Formula  Space group  Theory  Transverse speed of sound in a polycrystal [km/s]  Elastic Debye temperature [K]
rhombohedral ordered Ba$_{0.5}$Ca$_{0.5}$TiO$_{3}$  R3  MACE-MPA-0 (machine-learned potential)  3.415  476.9
triclinic ordered Mg$_{0.5}$Zn$_{0.5}$SnP$_{1.5}$Sb$_{0.5}$  P1  SevenNet-0 (machine-learned potential)  2.031  228.4
NaAgS  Cmme  PBEsol  1.385  162.6
cubic PtTiSi  F$\bar{4}$3m  r²SCAN  2.948  382.9
monoclinic Sr$_{4}$RaBaS$_{6}$  C2/m  PET-MAD-S 1.6 (machine-learned potential)  2.699  287.7
orthorhombic ordered Sn$_{0.25}$Ge$_{0.25}$Si$_{0.5}$O$_{2}$  Immm  r²SCAN  5.227  824.4
BaAu2SiSe2Te2  C2  HSE12s  1.165  123.6
GaAl3Sb3As  Pm  PBEsol  2.636  289.2
monoclinic ordered K$_{0.25}$Na$_{0.25}$Li$_{0.5}$BeSb  C2/m  r²SCAN  2.637  312.4
tetragonal CdFrICl$_{2}$  P4/mmm  optPBE-vdW  1.589  161.3
monoclinic Sr$_{2}$Ba$_{3}$N$_{2}$S$_{2}$  Cm  PBEsol  1.889  209.6
AlPOTeSe2  P1  MACE-MPA-0 (machine-learned potential)  1.943  214.1
orthorhombic Pb$_{4}$SrSeS$_{4}$  Imm2  MACE-MPA-0 (machine-learned potential)  1.897  207.3
monoclinic NaHSe (sodium hydrogen selenide)  P2$_{1}$/m  PBEsol  1.527  191.9
orthorhombic SrPb$_{2}$S$_{3}$  Immm  PBEsol  2.211  247.1
CsKPdBr4  I-4m2  MACE-MPA-0 (machine-learned potential)  1.151  109.5
Sr6SSe3Te2  C2/m  PBEsol  2.402  251.6
BaSrSi8O18  P312  rigid-ion Morse (force field)  3.301  473.2
monoclinic Zn$_{5}$CdSSe$_{5}$  Pm  PBEsol  2.236  263.3
rhombohedral Ga$_{6}$InP$_{7}$  R3m  PBEsol  3.373  405.2
tetragonal SnBaLiNaO$_{4}$  I$\bar{4}$  MACE-MPA-0+D3(BJ) (machine-learned potential)  2.472  333.9
monoclinic ordered CsLiCdTe$_{0.5}$Se$_{1.5}$  C2  PET-OMat-S (machine-learned potential)  1.502  158.2
Cu4TiTe3S  Cm  PET-OMAD-S (machine-learned potential)  2.118  254.5
Ti2PdAl3  R-3m  PBEsol  4.119  544.4